DFT results

Within PBEsol on r²SCAN+rVV10 geometries, a free-standing (101) film of 6 cation layers cut from anatase (I41/amd) TiO2 (2×1 cell, bare, doped with 1 Mg for Ti and 1 O vacancy per 39 Å² cell, dopants in the second cation layer) (remark: not checked against measurements) is found to have a solution energy (taking up rock-salt MgO and giving off rutile TiO2) of 1.324 eV per Mg and a Δ(E_vac,near − E_vac,far) on doping (faces near to and far from the dopants) of -0.33 eV.
Within LDA on r²SCAN+rVV10 geometries, a free-standing (0001) film of 7 cation layers cut from α (corundum, R-3c) Al2O3 (indexed on a 4.8 × 4.8 × 13.0 Å cell, 2×2 cell, bare, doped with 2 Mg for Al and 1 O vacancy per 78 Å² cell, dopants in the outermost cation layer) (remark: not checked against measurements) is found to have a solution energy (taking up rock-salt MgO and giving off corundum) of 1.005 eV per Mg and a Δ(E_vac,near − E_vac,far) on doping (faces near to and far from the dopants) of -1.14 eV.
Within r²SCAN on r²SCAN+rVV10 geometries, a freestanding (-111)-oriented monoclinic ZrO2 (P21/c) thin film with a thickness of 6 cation layers (1 Zr of the outermost cation layer replaced by Mg, with 1 O vacancy, per 44 Å² cell, no adsorbates) (remark: not checked against measurements) is found to have an E_sol(Mg), rock-salt MgO consumed, monoclinic ZrO2 released of 0.366 eV per Mg and a Δ(E_vac,near − E_vac,far) on doping (faces near to and far from the dopants) of -0.24 eV.
a β-Ga2O3(100) slab in vacuum (6 cation layers, bulk space group C2/m) (indexed on a 12.2 × 3.0 × 5.8 Å cell, 2×1 cell, bare, doped with 1 Mg for Ga and 1 interstitial H per 35 Å² cell, dopants in the outermost cation layer) was studied in PBEsol on r²SCAN+rVV10 geometries (remark: not checked against measurements), where its solution energy (taking up rock-salt MgO and H2O and giving off β-Ga2O3) equals -0.456 eV per Mg and its Δ(E_vac,near − E_vac,far) on doping (faces near to and far from the dopants) equals -1.13 eV.